First-principles data

Q: What does r2SCAN+rVV10 give for orthorhombic NdSb2(101) surface [Cmce]?
A: The work function is 4.2 eV.

Task: estimate the r2SCAN meta-GGA result for orthorhombic AuSi(041) surface [Cmcm].
Answer: work function 4.8 eV

Q: What does r2SCAN meta-GGA give for cubic Be3Fe(111) surface [Pm-3m]?
A: The work function is 5.1 eV.

Task: estimate the r2SCAN meta-GGA result for the (021) surface of Li5Ga6 [Cmmm].
Answer: work function 3.2 eV